Simulation summary

tetragonal MgSSe₂Zn₂ [No. 119]
functional: PBEsol
lowest ω_opt(Γ) (< 0 if imaginary): 65.09 1/cm
ε∞ (isotropic average): 6.012
directionally averaged lattice thermal conductivity κL at 300 K: 11.28 W/m·K
κL (⊥ c, 300 K): 13.07 W/m·K
Tr(κL)/3 at 300 K with zero isotopic mass variance: 11.77 W/m·K
isotropically averaged refractive index n(λ → ∞): 2.452

tetragonal Ag₃BiTe₄ [No. 139]
functional: PET-OMat-S (machine-learned potential)
lowest ω_opt(Γ) (< 0 if imaginary): 16.91 1/cm

LiZrPtIn [F-43m]
functional: AM05
lowest ω_opt(Γ) (< 0 if imaginary): 152.5 1/cm

tetragonal AlFeMn₂ [No. 123]
functional: HISS
remark: doubtful: it relaxed to a cell whose proportions differ from the given one's by over 8%
lowest ω_opt(Γ) (< 0 if imaginary): 175.6 1/cm